First-principles data

HfAg2As2O6 (space group #12)
functional: r²SCAN
shear modulus G: 24.9 GPa
Young's modulus: 64.1 GPa
Poisson ratio (ν): 0.29
calculated density: 5.72 g/cm^3
K: 35.7 GPa
universal anisotropy index (5G_V/G_R + K_V/K_R − 6): 3.9

Zn3V4P6O24 (space group #2)
functional: r2SCAN+U
shear modulus G: 64.2 GPa
Young's modulus: 167 GPa
Poisson ratio (ν): 0.30
calculated density: 3.95 g/cm^3
K: 136 GPa
universal anisotropy index (5G_V/G_R + K_V/K_R − 6): 0.43

Bi2ScIrO8 (space group Cmmm)
functional: r²SCAN
shear modulus G: 64.2 GPa
Young's modulus: 166 GPa
Poisson ratio (ν): 0.29
calculated density: 8.23 g/cm^3
K: 128 GPa
universal anisotropy index (5G_V/G_R + K_V/K_R − 6): 2.4

BiLuO2 (space group #166)
functional: r²SCAN
shear modulus G: 45.0 GPa
Young's modulus: 120 GPa
Poisson ratio (ν): 0.33
calculated density: 9.86 g/cm^3
K: 121 GPa
universal anisotropy index (5G_V/G_R + K_V/K_R − 6): 2.4